U₂NiZnSn₂ (P6̄m2, hexagonal) (+1% biaxial strain parallel to (0001)) was studied in WC, where its electronic density of states near the Fermi level (within about 0.2 eV) equals 1.334 states/eV per atom, its spin polarization near E_F equals 28.92 % and its max. atomic spin moment m_s equals 2.015 Bohr magnetons.
Y3Sc3C2 (C2/m) (C2/m order with 50% unlike pairs) was studied in HSE06, where its electronic density of states near the Fermi level (within about 0.2 eV) equals 0.665 states/eV per atom.
CdI2-type vanadium ditelluride (+1.5% biaxial strain parallel to (0001)) was studied in LDA+SOC, where its electronic density of states near the Fermi level (within about 0.2 eV) equals 0.883 states/eV per atom, its max. atomic spin moment m_s equals 0.557 Bohr magnetons and its magnitude of the largest atomic orbital magnetic moment equals 0.002 Bohr magnetons.
Ta2CrFeRu2 (C2/m) was studied in WC, where its electronic density of states near the Fermi level (within about 0.2 eV) equals 1.057 states/eV per atom, its spin polarization near E_F equals -15.66 % and its max. atomic spin moment m_s equals 1.799 Bohr magnetons.
Within AM05, Y5AuIn4 (P4/mmm) is found to have an electronic density of states near the Fermi level (within about 0.2 eV) of 0.723 states/eV per atom.
Within PBEsol, HfTiMoS₆ (R3, rhombohedral) is found to have an electronic density of states near the Fermi level (within about 0.2 eV) of 0.504 states/eV per atom, a spin polarization near E_F of 35.73 % and a max. atomic spin moment m_s of 1.250 Bohr magnetons.
Within r2SCAN, BaNiCu₂ (R3m, rhombohedral) (-1% biaxial strain parallel to (0001)) is found to have an electronic density of states near the Fermi level (within about 0.2 eV) of 0.554 states/eV per atom, an average Fermi velocity of 4.953 10⁵ m/s, a total energy per atom referenced to zero strain of 2.709 meV/atom and an average in-plane normal stress (+ tensile, − compressive) of -1.860 GPa.
Within r2SCAN, TiCr₅Ga₂ (P4̄m2, tetragonal) is found to have an electronic density of states near the Fermi level (within about 0.2 eV) of 0.684 states/eV per atom.